Computed values

Calculations on KLiSO4 in F-43m with DFT-PBEsol yield an electron effective mass of 0.64 m₀.
With DFT (r2SCAN), we obtain for Tl₂CdPbBr₆ in R3, no. 146 (on the lattice of Tl2SrPbBr6) (remark: without LO-TO splitting) a highest Γ-point phonon frequency of 145 1/cm.
With DFT (r2SCAN), we obtain for BaB₂GeO₆ in R3̄, no. 148 (-0.75% uniaxial strain along [0001]) a theoretical E_gap of 4.94 eV.
With DFT-PBEsol, we obtain for YCu₄Zn₂ in I4/mmm, no. 139 a volume per atom of 14.2 Å³ per atom.
With PET-OMat-S+D3(BJ) (machine-learned potential), we obtain for delafossite CuGaO₂ (+1% biaxial strain in the (10-10) plane, other dimensions held) a ΔE vs. the undeformed cell of 2.978 meV per atom and an average in-plane stress (σxx + σyy)/2 (tensile > 0) of 4.197 GPa.
Calculations on HfSeTe in P3m1, no. 156 with DFT (LDA) yield a mean density of states in a window of roughly ±0.2 eV centred on EF of 0.204 states/eV per atom and an average vF of 3.369 10⁵ m/s.
With r2SCAN+D3(BJ), we obtain for Ca₅Ga in P4/mmm, no. 123 (remark: doubtful: it includes the strain energy of another functional's geometry) an E_f of -0.16 eV atom⁻¹.
With GAM, we obtain for TaMo₆ in R3̄m, no. 166 a mean density of states in a window of roughly ±0.2 eV centred on EF of 0.496 states/eV per atom.
Calculations on CsNa₂Bi in Pmmn, no. 59 (at 6 GPa) with hybrid DFT (HSE06) yield a volumetric mass density of 5.807 g/cm³, an average nearest-neighbour interatomic distance of 3.301 Å, a smallest first-neighbour distance of cesium of 3.302 Å, a longest center-to-vertex distance in the Cs coordination polyhedron of 5.392 Å and a ΔV/V of -32.98 %.
With WC, we obtain for AgGaGeSe₄ in I4̄, no. 82 a mh* (harmonic average over directions) of 0.234 m₀, a Hill shear modulus of 18.87 GPa, a Hill-averaged Young's modulus of 48.38 GPa, an elastic modulus C11 of 50.23 GPa and an elastic modulus C12 of 25.12 GPa.
Calculations on ordered Hf₀.₅Ti₁.₅Zr₂N in Fmmm, no. 69 with HSE03 yield a mean density of states in a window of roughly ±0.2 eV centred on EF of 0.762 states/eV per atom.
Calculations on Au2Ga2SSe3 in C2 with optPBE-vdW (remark: doubtful: this method may have relaxed the cell to another structure than the given one) yield a theoretical Eg (direct) of 1.215 eV.
With HISS, we obtain for ordered AgBiSe₀.₅Te₁.₅ in C2/m, no. 12 a theoretical E_gap of 0.65 eV.
With PET-OMat-S (machine-learned potential), we obtain for Y₂ZrRh₃ in P3̄m1, no. 164 a frequency of the lowest Γ-point optical mode (negative values denote imaginary frequencies) of 79.53 1/cm.
Calculations on Ba₂AuIn₃ in Cm, no. 8 (-1.5% biaxial strain in the (001) plane) with DFT-PBEsol yield a frequency of the lowest Γ-point optical mode (negative values denote imaginary frequencies) of 43.59 1/cm.
With r2SCAN+D3(BJ), we obtain for LuBrI₂ in P2₁/m, no. 11 (+0.75% biaxial strain in the (010) plane) a unit-cell parameter a of 8.266 Å, a cell length b of 3.910 Å, a unit cell dimension c of 9.884 Å, a volumetric mass density of 5.657 g/cm³, an average nearest-neighbour interatomic distance of 2.935 Å and a smallest first-neighbour distance of iodine of 2.994 Å.